Simulation summary

gas-phase reaction HfI4 + SiH3OH → Hf(OSiH3)I3 + HI, second reactant: a molecular model of a lone silanol, in its smallest model; surface modeled: silica by ωB97M-V//ωB97X-D3(BJ) (remark: not checked against measurements) -> enthalpy of the singlet transition state relative to the separated reactants at 298 K -3.3 kJ/mol
gas-phase reaction Bi(NHMe)3 → Bi(NHMe)2 + NHMe by a collision-limit estimate on CCSD(T)//PBE0-D3(BJ) (remark: not checked against measurements) -> log10 of the upper limit to the high-pressure-limit rate constant (s⁻¹) at 200 °C -4.9, log10 of the upper limit to the high-pressure-limit rate constant (s⁻¹) at 300 °C -0.7, log10 of the upper limit to the high-pressure-limit rate constant (s⁻¹) at 400 °C 2.3
P42/nmc-phase Hf0.5Zr0.5O2 with 6.25% Sn cation substitution and uncompensated vacancies on 1.56% of the O sites, σ = 0, single SQS configuration, Hf15Zr15Sn2O63 by DFT-HSE06 (remark: the same calculation in r2SCAN+rVV10 missed its lab check; the tetragonal cell is distorted, and is tetragonal only on average) -> mean static relative permittivity at constant strain 51.9, minimum principal value of the static relative permittivity tensor at fixed strain 18.9, intermediate principal static κ at fixed strain 50.3, highest principal component of the static clamped-strain permittivity 86.3
the aqueous equilibrium [Ga(NH3)3(H2O)3]³⁺ + NH3 ⇌ [Ga(NH3)4(H2O)2]³⁺ + H2O by ωB97M-V/C-PCM//B3LYP-D4 with no outer waters (remark: the same calculation in ωB97M-V/SMD missed its lab check) -> lg K for complex formation at 25 °C 7.9
Pb on Se's site in free-standing monolayer 2H-WSe2 by dielectric-dependent range-separated hybrid r2SCAN -> charge state with the lowest formation energy at midgap E_F 0.00 e, q_max (stable charge states) 1 e, lowest accessible stable charge state q -1 e
SiO2(101) (α-cristobalite, 4.9 single silanols/nm²), band of the bend of OH bonded to Si (mixed with the Si-O stretch of OH bonded to Si; one mode per cell) at the reacting site before the step O-SiH3* + H2O → O-SiH2(OH)* + H2 (earlier: SiH3(NiPr2) binds at O-H and loses NiPr2 as HNiPr2), 1.6 nm² supercell by DFT-PBEsol (remark: not checked against measurements; rough, from few k-points) -> I_IR per cell (in-plane, x + y) 170 km/mol
amorphous In-Ga-Zn-O (In:Ga:Zn = 5:1:3), O atom (neighbours In at 2.07 Å (which has 5 O), In at 2.12 Å (6 O), In at 2.23 Å (5 O), In at 2.28 Å (5 O); 2.43 Å from the defect) at an O vacancy (charge +2; the missing O was bonded to 3 In; nearest metals In at 2.1 Å, In at 2.4 Å, In at 2.5 Å, Ga at 3.1 Å and Zn at 3.5 Å) by LAK with a full core hole on r2SCAN geometries (remark: such values missed their lab check; a learned potential made the glass) -> oxygen K-edge absorption threshold shift ΔE relative to the same atom in the absence of the defect -0.15 eV, defect-induced shift of the same atom's O K-edge absorption centroid 0.59 eV
gas-phase reaction HfCpCl3 + Si(OCH3)(OSiH3)3 → Hf(OSi(OSiH3)3)CpCl2 + CH3Cl, second reactant: a molecular model of a methoxy group; surface modeled: silica by ωB97X-D3(BJ) -> d(Hf-Cl) for the reacting bond of reactant 1 2.35 Å, Mayer bond order of the reacting Hf-Cl bond in the first reactant 1.10, atomic charge of Hf in the first reactant from Hirshfeld population analysis 0.56 e, second reactant's reacting C–O bond length 1.42 Å, MBO of the reacting C–O bond in reactant 2 0.87, C Hirshfeld charge (reactant 2) -0.02 e
the reaction CHCHCHCCH* + O* → CHCCHCHC* + OH* on Ru(10-11) by rev-vdW-DF2 (remark: not checked against measurements) -> reaction energy with each species adsorbed separately 0.19 eV
AlRh (Pm-3m), free-standing (110) nanofilm (thickness 0.42 nm), 2 ML, T = 300 K, I ∥ [001] by PBEsol on rescaled r2SCAN geometries (remark: not checked against measurements) -> Sharvin conductance per unit width with E_F shifted by -0.2 eV 5.47 G₀/nm, Sharvin conductance per unit width with E_F shifted by -0.1 eV 5.13 G₀/nm, Sharvin conductance per unit width with E_F shifted by +0.1 eV 4.73 G₀/nm, Sharvin conductance per unit width with E_F shifted by +0.2 eV 4.86 G₀/nm
3R-MoS2 (R3m), Ru on Mo's site by r2SCAN+rVV10 (remark: this charge state isn't settled) -> ruthenium Bader net charge at a total defect charge of 0 0.61 e, ruthenium Bader net charge at a total defect charge of -1 0.62 e
rutile-type TiO2 with 2 substitutional Al on the Ti sublattice and 1 vacancy on the O sublattice per 16-formula-unit cell, film orientation: (110), strain: 50% of that for lattice match to IrO2, configuration: lowest-energy found, space group: Cm, axes: ideal rutile (a ≤ b) by DFT-PBEsol (remark: not checked against measurements; the rutile cell can't hold a distortion that may lower it; for one orientation of the dopants; the cell is polar, so this may be a frozen ferroelectric's response; undoped rutile TiO2 comes out much too soft; includes local shifts around the defects) -> polarization P from ionic displacements and formal charges 19.4 μC/cm2